Calculated properties

hafnium selenite in P21/c, No. 14, ion: Mn4+ by r²SCAN+U, scaled to measurement => energy of Mn⁴⁺'s ²E line from r2SCAN+U 1.90 eV
Ba2LuNbO6 in I4/m, ion: Mn4+ by r²SCAN+U, scaled to measurement => energy of Mn⁴⁺'s ²E line from r2SCAN+U 1.82 eV